Computed values

GeSbTe3 (R3m, no. 160)
functional: HSE06
calculated band gap: 0.00 eV

HgCd3Te4 (Amm2, no. 38), fixed HgZn3Te4 cell
functional: rMGGAC
calculated band gap: 1.84 eV
observed: Cd0.75Hg0.25Te (alloy, F-43m): optical gap = 1.15 eV (film, electrodeposited as x = 0.72, annealed at 300 C with Hg loss, optical absorption)

PdCu2 (C2/m, no. 12), at 4 GPa
functional: HSE06
calculated band gap: 0.00 eV

Pb5C2Ge3 (Cm, no. 8)
functional: LDA
calculated band gap: 0.00 eV

Hf2Mn3Ga (R-3m, no. 166), (0001)-plane biaxial strain: +1%
functional: PBEsol
calculated band gap: 0.00 eV

Rb4AlGa3Si2Ge2 (Imm2, no. 44), uniaxial strain ∥ [001]: +0.8%
functional: HSE06
remark: doubtful: the k-mesh, or the interpolation on it, may be too coarse
calculated band gap: 0.60 eV

HfPdGe2 (P4/mmm, no. 123)
functional: LDA
calculated band gap: 0.00 eV

LiNaAg2I4 (I-42m)
functional: DD-RSH-CAM
calculated band gap: 4.79 eV

HfVSi2O7 (C2, no. 5), at 3 GPa
functional: HSE06
calculated band gap: 3.32 eV

Lu2S2BrI (Pmm2)
functional: rVV10
calculated band gap: 2.40 eV

CaSn2Sb (P4/mmm, no. 123), (001)-plane biaxial strain: -3%
functional: r2SCAN+D3(BJ)
calculated band gap: 0.00 eV

Al3BP3As (Pmm2, no. 25), +1.5% biaxial strain parallel to (001), zero out-of-plane strain
functional: r2SCAN
calculated band gap: 1.14 eV

ZnCo3Al2 (P4/mmm, no. 123)
functional: HSE06
calculated band gap: 0.00 eV

Rh4Fe (I4/m)
functional: HSE06
remark: not the ground state
calculated band gap: 0.00 eV

Cs3LaSc2S6 (Cm)
functional: HISS
calculated band gap: 3.48 eV

CZTS (Cu2ZnSnS4) (I-4, no. 82)
functional: HSE06
calculated band gap: 1.43 eV